rigid-ion Morse (force field) gives Sc$_{2}$TiGeO$_{7}$ (Cm, monoclinic) a shear modulus (VRH average) of 61.84 GPa, a Young's modulus (Voigt–Reuss–Hill average) of 163.3 GPa, an ω$_{max}$(Γ) of the simulation cell of 1022 cm-1, a ν$_{VRH}$ of 0.320, an aggregate compressional wave velocity V$_{P}$ of 7.876 km s⁻¹ and a speed of sound (shear waves, polycrystal) of 4.050 km s⁻¹.